DFT results

## monoclinic CoPt₂NiSi₄ in #6, substitutional silver impurity at the platinum site (Ag_Pt) (next to 2 Co, 2 Pt and 6 Si), under +0.5% of biaxial strain in the (001) plane (on the ordered crystal's own axes), 12.5% Ag
rev-vdW-DF2 results
density of electronic states g(E) within roughly 0.4 eV on either side of the Fermi level: 0.289 states/eV per atom

## pyrite-type SiP₂ in #205, neutral phosphorus vacancy (V_P), 24-atom cell
DFT-PBEsol results
density of electronic states g(E) within roughly 0.4 eV on either side of the Fermi level: 0.199 states/eV per atom

## NiCo2S4 in I41/amd
DFT (LDA) results
density of electronic states g(E) within roughly 0.4 eV on either side of the Fermi level: 0.576 states/eV per atom

## NbSi7C8 in P3m1, Ga substituting for Si (site 6 of 7), 14.3% Ga
GFN1-xTB (tight binding) results
density of electronic states g(E) within roughly 0.4 eV on either side of the Fermi level: 0.292 states/eV per atom

## hexagonal TaSiC₂ in #186, substitutional bismuth impurity at the silicon site (Bi_Si), 1 in 8
RPBE results
density of electronic states g(E) within roughly 0.4 eV on either side of the Fermi level: 0.330 states/eV per atom

## TaSnSeS3, sheet
WC results
density of electronic states g(E) within roughly 0.4 eV on either side of the Fermi level: 0.331 states/eV per atom
mixing enthalpy ΔH_mix with respect to TaSnS₄ and TaSnSe₄ in the same 2D structure: -3.378 meV per atom

## tetragonal VSi₅C₆ in #115, substitutional antimony impurity at the silicon site (Sb_Si) (site 3 of 3), 10% Sb
DFT-PBEsol results
density of electronic states g(E) within roughly 0.4 eV on either side of the Fermi level: 0.253 states/eV per atom
spin polarisation in the vicinity of the Fermi level: 7.19 %
total spin magnetic moment of the cell: 0.304 μ_B
maximum atom-resolved spin moment: 0.129 μ_B

## tetragonal AgTeSe₂ in #139
DFT-PBE results
density of electronic states g(E) within roughly 0.4 eV on either side of the Fermi level: 0.464 states/eV per atom
highest Γ-point phonon frequency of the simulation cell: 151.4 cm-1

## rhombohedral ReRu in #166, neutral ruthenium-on-rhenium antisite defect (Ru_Re), 32-atom cell
DFT (LDA) results
density of electronic states g(E) within roughly 0.4 eV on either side of the Fermi level: 0.964 states/eV per atom

## rhombohedral Si₂CGe in #160, substitutional magnesium impurity at the silicon site (Mg_Si) (next to 1 Ge and 3 Si), 1 in 14
DFT-PBEsol results
density of electronic states g(E) within roughly 0.4 eV on either side of the Fermi level: 0.173 states/eV per atom

## hexagonal VMoS₂Se₂ in #187, neutral selenium vacancy (Vac_Se), 24-atom cell
MS2 results
density of electronic states g(E) within roughly 0.4 eV on either side of the Fermi level: 0.217 states/eV per atom
spin polarisation in the vicinity of the Fermi level: -7.19 %
total spin magnetic moment of the cell: 0.506 μ_B
maximum atom-resolved spin moment: 0.305 μ_B

## infinite-layer CaCuO₂
DFT-PBEsol results
density of electronic states g(E) within roughly 0.4 eV on either side of the Fermi level: 0.175 states/eV per atom

## orthorhombic PtSi in Pnma, Zn substituting for Pt, 25% Zn
DFT-PBEsol results
density of electronic states g(E) within roughly 0.4 eV on either side of the Fermi level: 0.299 states/eV per atom

## Ge2SbGaTe5 in P3m1, P substituting for Te (next to 3 Ge and 3 Sb), 20% P
vdW-DF-cx results
density of electronic states g(E) within roughly 0.4 eV on either side of the Fermi level: 0.381 states/eV per atom

## tetragonal ordered NaAlSi₀.₅Ge₀.₅ in #99, substitutional zirconium impurity at the sodium site (Zr_Na) (next to 4 Al, 4 Ge, 4 Na and 1 Si), 1 in 8
SCAN results
density of electronic states g(E) within roughly 0.4 eV on either side of the Fermi level: 0.293 states/eV per atom

## orthorhombic Nb₂WCN₂ in #38
AM05 results
density of electronic states g(E) within roughly 0.4 eV on either side of the Fermi level: 0.176 states/eV per atom

## alpha-SnO in #129, neutral oxygen vacancy (V_O), 32-atom cell
rev-vdW-DF2 results
density of electronic states g(E) within roughly 0.4 eV on either side of the Fermi level: 0.067 states/eV per atom

## tetragonal Li₂FeCoP₂ in #115, substitutional copper impurity at the lithium site (Cu_Li), 1 in 8
DFT-PBE results
density of electronic states g(E) within roughly 0.4 eV on either side of the Fermi level: 0.318 states/eV per atom

## monoclinic Sc₄PdPtCd₂Zn₄ in #8
PBE+rVV10L results
remark: doubtful: the average over energy may be far from the value at the Fermi level itself, and can even change the other way
density of electronic states g(E) within roughly 0.4 eV on either side of the Fermi level: 0.776 states/eV per atom

## trigonal IrCo₂Ni in #156
DFT-PBEsol results
remark: doubtful
density of electronic states g(E) within roughly 0.4 eV on either side of the Fermi level: 1.232 states/eV per atom
spin polarisation in the vicinity of the Fermi level: -27.62 %

## tetragonal Pt₂Si in #139, substitutional nickel impurity at the platinum site (Ni_Pt), 1 in 16
DFT (LDA) results
density of electronic states g(E) within roughly 0.4 eV on either side of the Fermi level: 0.289 states/eV per atom

## tetragonal CoRhCu₂Al₈ in #89
DFT-PBEsol results
density of electronic states g(E) within roughly 0.4 eV on either side of the Fermi level: 0.452 states/eV per atom
alloy formation enthalpy from the I422 parent compounds RhCuAl₄ and CoCuAl₄: -0.481 meV per atom

## orthorhombic AgCu₂Sn in #63, neutral tin vacancy (V_Sn), 32-atom cell
DFT-r2SCAN results
density of electronic states g(E) within roughly 0.4 eV on either side of the Fermi level: 0.267 states/eV per atom

## hexagonal NbWSe₄ in #187, substitutional bismuth impurity at the selenium site (Bi_Se) (next to 3 Nb), 25% Bi
rev-vdW-DF2 results
density of electronic states g(E) within roughly 0.4 eV on either side of the Fermi level: 0.240 states/eV per atom